crystal, case, method, remark, "segregation energy from the seventh atomic layer to the top atomic layer, negative if favourable [eV]", segregation energy from the seventh atomic layer to the third atomic layer (a fourfold site) (negative if favourable) [eV], segregation energy from the seventh atomic layer to the third atomic layer (a threefold site next to one anion) (negative if favourable) [eV], segregation energy L7 → L5 (negative = favourable) [eV]
clean GaAs(001) β2(2×4), "neutral Te atom on As's site, periodic surface cell, 2.55 nm²", r²SCAN+rVV10, "this method missed its lab check; the reference has a trapped carrier, so it depends on that one's depth", -0.90, -0.34, -0.75, -0.24